{"formula": "bare NiAl(110) versus amorphous SiO2 with 4.1 OH per nm²", "case": "initial uptake of methoxo(methyl)bis(methylcyclopentadienyl)hafnium with no inhibitor, precursor at 10 Pa", "xc": "transition-state theory on rev-vdW-DF2//r2SCAN+rVV10 (no better than guessing on published processes)", "remark": "this method missed its lab check on sticking probabilities; first steps on ideal surfaces, not a film's selectivity; one patch of a glass that a learned potential made; the reference surface relaxed to a lower form; the slab has a lower form; this approach missed its lab check on selectivity; uptake on NiAl(110) may be too high", "log10 of the uptake rate on NiAl(110) over that on SiO2 (150 °C)": -6.6, "log10 of the uptake rate on NiAl(110) over that on SiO2 (250 °C)": -5.9, "log10 of the uptake rate on NiAl(110) over that on SiO2 (350 °C)": -4.9}